DFT results

Cs adatom on free-standing 1H-MoS2 monolayer with a MoS_3 vacancy cut from the upper face, one Mo removed with three of its S neighbours by r2SCAN+rVV10 (remark: not checked against measurements) → barrier to pass through the sheet from where it lands (from above) 5.28 eV, barrier to pass through the sheet from where it lands (from below) 5.30 eV